{"formula": "La4N2S3", "sg": "Pnnm", "xc": "r²SCAN", "La phonon band center [cm⁻¹]": 125, "N phonon band center [cm⁻¹]": 390, "S phonon band center [cm⁻¹]": 204}
{"formula": "MgSO4·5H2O", "sg": "P-1", "xc": "r²SCAN+rVV10", "Mg phonon band center [cm⁻¹]": 321, "H phonon band center [cm⁻¹]": 1688, "S phonon band center [cm⁻¹]": 686, "O phonon band center [cm⁻¹]": 448}